When the (011) facet of P₄O₇ in P2₁/c is calculated with r2SCAN+rVV10, the γ_surf is 0.1 J m⁻². We ran DFT-HSE06 on Al₂Y₆SiS₁₄ in P3 and found that its calculated min. direct gap is 3.59 eV and its bandgap calculated with spin–orbit coupling (SOC) is 3.38 eV. We ran DFT-r2SCAN on the calcium samarium aluminum oxide CaSmAlO₄ in I4mm and found that its V/N is 11 Å3/atom. When ReCd₈Hg₇Te₈S₈ in P1 is calculated with r2SCAN+rVV10, the calculated energy gap is 0.4 eV. When the strontium lanthanum iron oxide SrLaFeO₄ in P4/nmm is calculated with r2SCAN+U, the ΔHf is -2.9 eV per atom. When the lithium protactinium oxide LiPa₃O₈ in C2 is calculated with DFT-r2SCAN, the bulk modulus K is 157 GPa. We ran DD-r2SCANH with spin-orbit coupling on GaCaO₂Cl in C2/m and found that its calculated energy gap is 7.2 eV. When SrPdSi in P63/mmc is calculated with DFT-r2SCAN, the ΔHf is -0.7 eV per atom. We ran DFT-r2SCAN on interstitial carbon in hafnium zirconium nitride HfZrN₂ in R3̄m and found that its M_tot(host cell + one C atom) − M_tot(host cell) is 0.00 μ_B. When intermetallic LaCoNi₄ in Cmmm is calculated with DFT-r2SCAN, the net magnetization is 0.5 μ_B/atom. We ran DFT-PBEsol on intermetallic Mo₁₆FeNi₃₁ in Fmm2 (remark: the magnetic order is undecided) and found that its largest local moment is 0.97 μ_B, its Js is 0.02 T, its abs((N_↑ − N_↓)/(N_↑ + N_↓)) at EF is 2 % and its energy by which FM order is favored over the best competing order is 1 meV per magnetic atom. We ran DFT-PBEsol on BiCo2O6 in P-31m and found that its calculated energy gap is 0.0 eV. When the neodymium bismuth oxide Nd₃BiO₆ in R3̄ is calculated with DFT-HSE06 (remark: 4f levels left out), the calculated min. direct gap is 3.86 eV and the bandgap calculated with spin–orbit coupling (SOC) is 3.50 eV. When NaAsF6 in R-3 is calculated with DFT-HSE06, the calculated energy gap is 8.3 eV. When the (001) facet of thallium mercury chloride TlHgCl₃ in Pnma is calculated with r2SCAN+rVV10, the VBM depth below vacuum is 6.6 eV. When the praseodymium iridium iodide PrIrI in P3̄m1 is calculated with r2SCAN+rVV10, the G-modulus is 18 GPa and the Young's modulus (Y) is 47 GPa. We ran DFT-r2SCAN on NbMo2Si6 in I4/mmm and found that its calculated energy gap is 0.0 eV. When ScGa₁₇O₄₂As₆ in P1 is calculated with r2SCANh, the bandgap calculated with spin–orbit coupling (SOC) is 4.48 eV, the mass density is 5.13 g/cm^3 and the decomposition energy ΔEd (compound minus competing phases) is 25 meV atom⁻¹. We ran r2SCAN+rVV10 on the cadmium zinc antimonide CdZnSb₂ in P2₁2₁2₁ and found that its bulk modulus K is 52 GPa. We ran DFT-r2SCAN on the (101̄0) facet of lanthanum molybdenum germanide LaMoGe₃ in P6₃/mmc and found that its WF is 3.9 eV. When YTa3N6 in P21/m is calculated with DFT-r2SCAN, the particle elongation (Gibbs–Wulff construction) is 1.02, the degree of flatness of the equilibrium particle shape is 1.31, the area fraction of the dominant facet family in the Wulff shape is 29.8 %, the average surface energy of the equilibrium crystal shape is 1.41 J m⁻², the nanoparticle formation energy (size 5 nm) is -1.244 eV per atom and the sphericity of the Wulff shape is 0.89. When the lithium scandium telluride Li₃Sc₅Te₈ in R3̄m is calculated with DFT-r2SCAN, the mass density is 5.12 g/cm^3, the decomposition energy ΔEd (compound minus competing phases) is 19 meV atom⁻¹, the E_coh is 4.06 eV per atom and the density of states at the Fermi energy is 0.36 per eV per atom. When alpha-ZrNI is calculated with r2SCAN+D4, the G-modulus is 26 GPa and the Young's modulus (Y) is 62 GPa. We ran DFT-r2SCAN on the (11-20) surface of Mg3MoO6 in R3 and found that its depth of the conduction band minimum below the vacuum level in semilocal DFT is 4.90 eV and its semilocal ionization energy is 7.71 eV. When intermetallic U₂ScNi₉ in R3m is calculated with DFT-r2SCAN (remark: the magnetic order is undecided), the largest local moment is 1.92 μ_B, the Js is 0.22 T, the abs((N_↑ − N_↓)/(N_↑ + N_↓)) at EF is 69 % and the energy by which FM order is favored over the best competing order is 1 meV per magnetic atom. When the (104) facet of intermetallic Ti₄WIr₃ in I4/mmm is calculated with DFT-r2SCAN, the WF is 3.9 eV. We ran r2SCAN+rVV10 on MgSb2Se4 in C2/m and found that its mass density is 5.18 g/cm^3, its decomposition energy ΔEd (compound minus competing phases) is -3 meV atom⁻¹ and its E_coh is 3.23 eV per atom. When the (110) facet of calcium iridium oxide Ca₂Ir₂O₇ in Fd3̄m is calculated with r2SCAN+rVV10, the γ_surf is 1.7 J m⁻². When Mn5Si3 in P63/mcm is calculated with DFT-PBEsol, the average surface energy of the equilibrium crystal shape is 2.404 J m⁻², the degree of flatness of the equilibrium particle shape is 1.16, the particle elongation (Gibbs–Wulff construction) is 1 and the nanoparticle formation energy (size 5 nm) is -0.160 eV per atom. When the (131) facet of Zr₃ON in C2/m is calculated with DFT-r2SCAN (remark: on (131), next to Zr), the r2SCAN H₂* dissociation barrier is 0.27 eV, the energy of the H₂ dissociation transition state with the r2SCAN functional is -0.15 eV and the EFS(H₂ dissociation, adjacent fragments, r²SCAN) is -1.26 eV. We ran DFT-r2SCAN on the strontium thorium oxide Sr₂ThO₄ in Pbam and found that its calculated energy gap is 3.9 eV. When MgFeGaO4 in P4122 is calculated with r2SCAN+U, the calculated min. direct gap is 2.39 eV and the bandgap calculated with spin–orbit coupling (SOC) is 2.27 eV.